First-principles data

CrGe (chromium monogermanide) (P213) (biaxially strained by +0.5% in the (001) plane) was studied in r2SCAN (remark: without LO-TO splitting), where its top optical phonon equals 303 cm⁻¹.